La3IrBr3 (space group I4_132); r²SCAN+rVV10; quadrupole coupling size (Br) 29.2 MHz; highest NQR line (Br) 14.9 MHz
CaCoZnGa2 (space group P4/mmm); r2SCAN meta-GGA; reflectance (450 nm) 52 %; reflectance (550 nm) 48 %; reflectance (633 nm) 47 %; reflectance (650 nm) 47 %
Ra2AmS6 (space group P4_2/nmc); r²SCAN+rVV10 shifted to the HSE06 gap; theoretical onset above band gap 0.14 eV; onset of direct absorption at 10 per μm 1.16 eV; direct absorption at 589 nm 5.2 per μm; efficiency of an ideal solar cell 0.5 μm thick by direct absorption 25.9 %
Ba3Au3Zn8 (space group C2/m); r2SCAN meta-GGA; states at the Fermi level per eV per atom of its element (Ba 5d) 0.58; states at the Fermi level per eV per atom of its element (Au 5d) 0.046; states at the Fermi level per eV per atom of its element (Zn 3d) 0.004
ScHf3As4 (space group I4/mmm); r2SCAN meta-GGA; electrons per atom (filled shells, Sc 3d) 1.9; band centre from the Fermi level (filled shells, Sc 3d) -3.31 eV; electrons per atom (filled shells, Hf 5d) 3.0; electrons per atom (filled shells, As 4s) 1.5; band centre from the Fermi level (filled shells, As 4s) -12.19 eV; electrons per atom (filled shells, As 4p) 3.9
Ca2Ni4Sb3As (space group P-4m2); r2SCAN meta-GGA; theoretical band gap 0.0 eV
LiFeN (space group Pnma); r2SCAN meta-GGA; electrons per atom (filled shells, Fe 3d) 6.3; band centre from the valence band top (filled shells, Fe 3d) -3.00 eV; electrons per atom (filled shells, N 2p) 4.5; band centre from the valence band top (filled shells, N 2p) -4.10 eV
CrGeOS (space group Imm2); r²SCAN+rVV10; magnetic moment 0.0 μB per atom
Hf5ZrZn6 (space group Immm); r2SCAN meta-GGA; volume 18 Å³ per atom
HfNi7 (space group Fm-3m); r2SCAN meta-GGA; interband ε2 (3 eV) 17; interband ε2 (5 eV) 9.3
CuMgZn2S4 (space group I-42m); r2SCAN meta-GGA; states at the Fermi level 0.64 per eV per atom
C24H24N10O8Zn (space group P-1); HSE06 hybrid DFT; theoretical least direct gap 3.30 eV; theoretical band gap with spin-orbit coupling 3.19 eV
Mn(SO4)F (space group P-1); r²SCAN+U; formation energy -1.9 eV per atom
CuGa3 (space group Immm); r2SCAN meta-GGA; resistivity times mean free path along worst axis 12.3 ×10⁻¹⁶ Ω m²
CrMnCo2 (space group I4/mmm); r2SCAN meta-GGA; mean Bader basin volume (Cr) 11.0 Å³; mean Bader basin volume (Mn) 11.6 Å³; mean Bader basin volume (Co) 12.7 Å³
VMn4Co10Si5 (space group R-3m); r2SCAN meta-GGA; resistivity times mean free path along worst axis 53.2 ×10⁻¹⁶ Ω m²; spin polarisation of current 100 %
BaMg2Ag2 (space group I4/mmm); r2SCAN meta-GGA; field gradient Vzz (Ba) 0.93 ×10²¹ V/m²; field gradient's asymmetry (Ba) 0.00; quadrupole coupling size (Ba) 5.30 MHz; highest NQR line (Ba) 2.65 MHz; field gradient Vzz (Mg) -0.10 ×10²¹ V/m²; field gradient's asymmetry (Mg) 0.00
ErNiGe3 (space group Cmmm); r2SCAN meta-GGA; bulk modulus 109 GPa
CaIrZnAl (space group Amm2); r2SCAN meta-GGA; states at Fermi level with spin-orbit coupling 0.41 per eV per atom; cohesive energy with spin-orbit coupling 3.94 eV/atom
RbNa3Pa4S12 (space group Im-3); r²SCAN + SOC; valence spin splitting 0.00 meV; valence spin splitting coefficient α 0.00 eV Å; conduction spin splitting 0.00 meV; conduction spin splitting coefficient α 0.00 eV Å
La3Ge3Si2 (space group Cmcm); r2SCAN meta-GGA; permittivity at 633 nm (ε1) -3.6; permittivity at 633 nm (ε2) 17
La2YCoSn (space group P4/mmm); r2SCAN meta-GGA; permittivity at 633 nm (ε1) 2.7; permittivity at 633 nm (ε2) 17
Cs2LiLuAs2 (space group Ibam); r²SCAN+rVV10 shifted to the HSE06 gap; refractive index at 589 nm (along a) 2.75; refractive index at 589 nm (along b) 2.76; refractive index at 589 nm (along c) 2.98
BaAuBi2 (space group Cmcm); r²SCAN+rVV10; mean Bader charge (Ba) 1.31 e; mean Bader charge (Au) -0.79 e; mean Bader charge (Bi) -0.26 e